Simulation summary

We ran r²SCAN with the gap of HSE06, with independent particles on TaFeSr2O6 (#14) and found that its extinction coefficient k of the film at 248 nm is 0.48 and its thin-film refractive index (n) at λ = 248 nm is 2.74. We ran r²SCAN with independent particles and HSE06's gap on hexagonal La2O3 (P-3m1) and found that its Abbe number Vd is 38.2, its polarization anisotropy of the absorption onset is 0.17 eV, its high-frequency dielectric constant ε∞ in the independent-particle approximation is 4.15, its photovoltaic efficiency limit for an absorber thickness of 500 nm is 0.0 % and its absorption coefficient at 589 nm is 0.00 per μm. When it is measured, the electronic permittivity is 4 (refractive index squared).